Crystal & Symmetry & Theory & Minimum direct energy gap less the fundamental gap with the dielectric-dependent hybrid DD-r²SCANH [eV] \\
\hline
Rb2Ti2O5 & Cmce & DD-r²SCANH with spin-orbit coupling & 0.06 \\
ordered AlAs0.25P0.75 & P63mc, no. 186 & DD-r²SCANH with spin-orbit coupling & 0.00 \\
NiAs-type MgSe & P63/mmc & DD-r²SCANH with spin-orbit coupling & 0.10 \\
Ca2YB2N4Cl & P-3m1, no. 164 & DD-r²SCANH with spin-orbit coupling & 0.00 \\
Ba2ZrTiS6 & Pc & DD-r²SCANH with spin-orbit coupling & 0.02 \\
Ti3MoTe3O2F16 & P1, no. 1 & DD-r²SCANH with spin-orbit coupling & 0.01 \\
calcium tetraborate & Pnma, no. 62 & DD-r²SCANH & 0.28 \\
MgIn2SnN4 & Pmn21, no. 31 & DD-r²SCANH with spin-orbit coupling & 0.00 \\
V2TeO7 & P212121, no. 19 & DD-r²SCANH with spin-orbit coupling & 0.00 \\
rubidium metatitanate & Cmcm, no. 63 & DD-r²SCANH with spin-orbit coupling & 0.00 \\
CdSe2O5 & C2/c & DD-r²SCANH with spin-orbit coupling & 0.10 \\
Li2LuSiN3 & C2/m & DD-r²SCANH with spin-orbit coupling & 0.00 \\